First-principles data

With PBEsol, we obtain for the band of the rock of CH3 bonded to N (mixed with the antisymmetric N-C stretch of CH3 bonded to N; the 3rd highest in wavenumber of 3 such; 6 modes per cell) at the reacting site after the step La-O-H* + Hf(NMe2)4 → La-O-Hf(NMe2)3* + HNMe2 (earlier: LaCp3 binds at O-H and loses Cp as CpH, then H2O replaces the grafted group's Cp with OH, releasing CpH (twice)) on hydroxylated α-cristobalite SiO2(101) (single silanols, 4.9 OH/nm²) (1.6 nm² cell) (remark: not checked against measurements; another conformer than in r2SCAN+rVV10; other bonds also changed, which the equation doesn't show; the product may have lower forms) an integrated IR absorption intensity per cell, polarised along the surface normal of 96 km/mol.